First-principles data

Sc2Mn2PbSi in Imma | MACE-MPA-0 (machine-learned potential) | bulk modulus B_0 77 GPa
ordered Mg0.5Zn0.375Hg0.125F in R-3m | hybrid DFT (HSE06) | calculated electronic band gap 0.00 eV
Cr4WHf in F-43m, Mn_Cr, site fraction 1/16 | BLYP (remark: doubtful: it includes the strain energy of another functional's geometry) | energy of substitution -0.10 eV
Cu2Ta(11-20) in P6/mmm, 6.3 Å thick film | rev-vdW-DF2 | WF 5.16 eV
ordered Hg0.2Zn0.8S0.4Te0.6(010) in Cm, 8.3 Å thick film | DFT (LDA) | calculated electronic band gap 1.78 eV
VNiO4(001) in C2/m, 12.0 Å thick film | DFT (PBEsol) | electronic DOS in a window of about ±0.2 eV centered on the Fermi energy 0.287 states/eV per atom | electron spin polarization in an energy window around E_F -7.85 % | largest on-site spin moment 0.846 μB
SrMgAuAg in R3m, La substituting for Sr, 1 in 13 | DFT (PBEsol) | electronic DOS in a window of about ±0.4 eV centered on the Fermi energy 0.453 states/eV per atom
BiNa2Rb in Pmmn, As_Bi, doped with 12.5% arsenic | hybrid DFT (HSE06) | lattice constant a 5.441 angstrom | cell length b 7.231 angstrom | c-axis lattice parameter 7.705 angstrom | mean dopant-site bond length (CN = 6) 3.077 angstrom | relative change in volume per atom -2.160 %
anti-ThCr2Si2-type BiLa2O2, Hf_Bi, doped with 11.1% hafnium | optB86b-vdW | electronic DOS in a window of about ±0.4 eV centered on the Fermi energy 0.308 states/eV per atom
V5Ta5Ge6 in Amm2 | hybrid DFT (HSE06) | electronic DOS in a window of about ±0.4 eV centered on the Fermi energy 0.409 states/eV per atom
Bi2AuRb2Cs3 in R-3m | hybrid DFT (HSE06) | bulk modulus B_0 13 GPa
AgY2Mg in P4/mmm | PET-OMat-S (machine-learned potential) (remark: without LO-TO splitting) | ω_max(Γ) 220 cm^-1
ZnBaOS(11-20) in P3m1, 4.0 Å thick film | hybrid DFT (HSE06) | γ_surf 0.43 J/m^2
AlCu2AuMg4 in C2/m | PET-OMat-S (machine-learned potential) (remark: doubtful) | V/N 17.0 Å3/atom
MgZnTe2 in Pna21 | PET-OMAD-S (machine-learned potential) | V/N 30.6 Å3/atom
CuTa5(110) in C2/m, 9.6 Å thick film | DFT (PBEsol) | electronic DOS in a window of about ±0.2 eV centered on the Fermi energy 0.904 states/eV per atom